rhombohedral Co3AsO8 in R-3m, under 10 GPa / r2SCAN meta-GGA (remark: doubtful: the average over energy may be far from the value at the Fermi level itself, and can even change the other way) / density of states N(E) averaged over approximately EF ± 0.4 eV: 0.525 states/eV per atom
trigonal Hf2Ta2S5Se3 in P3m1, under 1.5 GPa / DFT-LDA / density of states N(E) averaged over approximately EF ± 0.4 eV: 0.356 states/eV per atom
TiMo3SSe7 in Cm, at 4 GPa / rev-vdW-DF2 / density of states N(E) averaged over approximately EF ± 0.4 eV: 0.350 states/eV per atom
monoclinic Ir2RhCu21 in P2/m / r²SCAN+rVV10 / density of states N(E) averaged over approximately EF ± 0.4 eV: 0.475 states/eV per atom